DFT results

crystal; system; method; highest power factor normalised by the relaxation time at 300 K [×10¹⁰ W/(m K² s)]; highest power factor normalised by the relaxation time at 600 K [×10¹⁰ W/(m K² s)]; highest power factor normalised by the relaxation time at 900 K [×10¹⁰ W/(m K² s)]
tetragonal thallium indium selenide; free holes; HSE06 + spin-orbit coupling; 3.6; 9.1; 15